Formula & Space group & System & Functional & net spin magnetisation per cell [Bohr magnetons] & Maximum site-projected spin moment [Bohr magnetons] \\
\hline
NaSr₂LaTi₄O₁₂ & P4̄2m & neutral Na_Ti defect, periodic cell with 40 atoms & DFT (PBE) & 3 & 0.274 \\